Calculated properties

Formula, Symmetry, Functional, Formation energy [eV per atom], experiment
NaBaCoH6, F-43m, r2SCAN, -0.45, -
CaCu2Sn2, "C2/m, No. 12", r2SCAN, -0.34, -
Bi2FeGaO6, "P1, No. 1", HSE06, -1.47, -
Nb2Mn3Os, "P63/mmc, No. 194", r2SCAN+rVV10, -0.17, -
V5P2N, Pbam, r2SCAN, -0.98, -
La3Ge2Si2, "Immm, No. 71", r2SCAN, -0.83, -
Ba3NiO4, "Pnnm, No. 58", HSE06, -2.08, -
AgCuS, "Cmcm, No. 63", r2SCAN+rVV10, -0.16, -
CuCrRhSe4, "Imma, No. 74", r2SCAN, -0.59, -
SiS, "Pnma, No. 62", r2SCAN+rVV10, -0.12, -
Ag2ZnGeTe4, "I-4, No. 82", HSE06+D3, -0.18, -
Ca2SeBr2, "P-3m1, No. 164", r2SCAN, -2.32, -
CuHg2AlS4, "I-42m, No. 121", r2SCAN, -0.57, -
Pb4TiO6, "Cc, No. 9", r2SCAN+rVV10, -1.76, -
Sr4V3O10, "I4/mmm, No. 139", r2SCAN, -3.04, -
Sb3AsTe3, "P21/m, No. 11", r2SCAN+rVV10, -0.04, -
Fe6Ga2B, "P-3m1, No. 164", r2SCAN, -0.04, -
Ga3Te, "R-3m, No. 166", r2SCAN+rVV10, -0.01, -
HoCrO4, "I41/amd, No. 141", r2SCAN+U, -2.82, -
RbNaCdO2, "C2/c, No. 15", r2SCAN, -1.31, -
Ca4Fe9O17, "P1, No. 1", r2SCAN+U, -2.13, -
antifluorite Li2S, -, r2SCAN, -1.51, formation enthalpy = -441 kJ/mol (298 K)
TiVCu, P4/nmm, r2SCAN, -0.10, -
HfAs2, "Pnma, No. 62", r2SCAN+rVV10, -0.89, -